[PBEsol] NiCoFe4B4 (C2/m) (remark: doubtful: the cell and its end members may not have kept one structure): ΔH_mix relative to Fe2NiB2 (Cmmm) and Fe2CoB2 (Cmmm) = 2.174 meV/atom